DFT results

1. Mg2CdHgTe4 (P3m1), +2% biaxial strain in the (0001) plane: WC calculated band-gap energy 0.57 eV
2. Na2CuGaF6 (C2/m), on the lattice of Ag2CuGaF6: r2SCAN+D4 (remark: without LO-TO splitting) highest phonon wavenumber at q = 0 (without LO–TO splitting) 541 cm⁻¹
3. niobium vanadium oxide (NbVO5) (Ama2), +3.6% biaxial strain in the (001) plane: r2SCAN+D3(BJ)-ATM V/N 20.1 Å³ per atom
4. HgSnSe (Cmme), at 6 GPa: HSE06 DOS near E_F (about ±0.2 eV) 0.122 states/eV per atom
5. ZnCdO2 (P4/mmm), +3.6% uniaxial strain along [001], other dimensions held: r2SCAN wavenumber of the lowest-lying optical phonon at the Brillouin zone centre (negative if imaginary) -174.7 cm⁻¹
6. Au-Sn compound Au3Sn (Pmmn): HSE06 (remark: without LO-TO splitting) highest phonon wavenumber at q = 0 (without LO–TO splitting) 135 cm⁻¹
7. PtAu2 (C2/m): SevenNet-l3i5 (machine-learned potential) wavenumber of the lowest-lying optical phonon at the Brillouin zone centre (negative if imaginary) 55.29 cm⁻¹
8. Sc2InAlN4 (Cmmm), -2% biaxial strain in the (100) plane: r2SCAN strain energy per atom 14.15 meV atom⁻¹, half-trace of the in-plane stress tensor (compression negative) -10.27 GPa
9. Mg-Pt-Au-Ga compound Mg4Pt3AuGa2 (C2): PET-OMat-S (machine-learned potential) B_0 91 GPa
10. δ-HfN, +3.6% shear strain between [110] and [001]: optB88-vdW (remark: without LO-TO splitting) highest phonon wavenumber at q = 0 (without LO–TO splitting) 488 cm⁻¹
11. Na2CdGeS4 (I-4): PBEsol conduction-band effective mass 0.29 m₀
12. Ta-Ru compound TaRu5 (Cmmm): PBEsol V/N 14.1 Å³ per atom
13. Nb2Pb (I4/mmm): r2SCAN (remark: without LO-TO splitting) highest phonon wavenumber at q = 0 (without LO–TO splitting) 203 cm⁻¹
14. Ti-Pd compound TiPd2 (I4/mmm), -2% uniaxial strain along [001]: SOGGA11 wavenumber of the lowest-lying optical phonon at the Brillouin zone centre (negative if imaginary) 125.1 cm⁻¹
15. La2Mn2O3Te2 (Immm): r2SCAN (remark: doubtful) m_h* (harmonic average over directions) 1.157 m₀
16. Au-Pd compound AuPd3 (Pmm2): HSE12s DOS near E_F (about ±0.2 eV) 0.892 states/eV per atom, average v_F 3.525 10⁵ m/s
17. Sb2SnSe5 (P1), -1.6% biaxial strain in the (001) plane: r2SCAN+D3(BJ) cell parameter a 6.439 Å, lattice parameter b 6.738 Å, c-axis lattice parameter 7.043 Å, crystal density 4.802 g/cm3, mean nearest-neighbour distance 2.558 Å, minimum first-shell coordination distance d_min of Sn 2.538 Å
18. magnesium tantalum boride (MgTa3B8) (P6/mmm): HSE06 E_form -0.62 eV/atom
19. V5Ir (Cmmm): r2SCAN V/N 13.2 Å³ per atom
20. scandium indium nitride (ScInN2) (R-3m), at 8 GPa: PBEsol wavenumber of the lowest-lying optical phonon at the Brillouin zone centre (negative if imaginary) 149.1 cm⁻¹, mean phonon thermal conductivity κ_ph at a temperature of 300 K 17.15 W/(m·K), κ_ph(300 K) perpendicular to the c axis 18.02 W/(m·K), c-axis component of the lattice thermal conductivity tensor at 300 K 15.41 W/(m·K), average κ_L at 300 K (isotopically pure) 17.17 W/(m·K)
21. In3GaAsP3 (Pm): PBEsol V/N 24.6 Å³ per atom
22. Sr2Sb2O2S3 (C2/m), +2.4% biaxial strain in the (001) plane: BEEF-vdW strain energy per atom 7.439 meV atom⁻¹, half-trace of the in-plane stress tensor (compression negative) 2.149 GPa
23. TaCu2In (Fm-3m): WC calculated band-gap energy 0.00 eV
24. Li2LaAlO4 (I-42m), +1.6% biaxial strain in the (110) plane: r2SCAN cell parameter a 5.201 Å, c-axis lattice parameter 6.766 Å, crystal density 4.425 g/cm3, mean nearest-neighbour distance 1.909 Å, minimum first-shell coordination distance d_min of La 2.413 Å, maximum distance from La to its first-shell neighbors 2.839 Å
25. indium manganese zinc fluoride (In2MnZnF6) (Fm-3m), -2% biaxial strain in the (110) plane: MACE-MPA-0 (machine-learned potential) (remark: without LO-TO splitting) highest phonon wavenumber at q = 0 (without LO–TO splitting) 439 cm⁻¹
26. hafnium molybdenum oxide (HfMo2O8) (P-3m1): PBEsol (remark: doubtful: it includes the strain energy of another functional's geometry) E_form -2.40 eV/atom
27. Ca3AlN3 (P4/mmm), +2% uniaxial strain along [001]: WC calculated band-gap energy 0.00 eV
28. Li6PO5I (F-43m): SOGGA calculated band-gap energy 5.22 eV
29. VAu5 (P2/m), +0.75% biaxial strain in the (001) plane: r2SCAN calculated band-gap energy 0.00 eV
30. BaPdSn3 (Fmm2): r2SCAN cell parameter a 6.983 Å, lattice parameter b 7.015 Å, c-axis lattice parameter 11.16 Å, crystal density 7.286 g/cm3, mean nearest-neighbour distance 2.878 Å, average nearest-neighbor distance around Pd (CN = 5) 2.703 Å
31. Sc3Se2O2 (C2/m): N12 calculated band-gap energy 0.00 eV
32. Zr2TaSi2 (P4/mbm): PET-OMat-S (machine-learned potential) B_0 153 GPa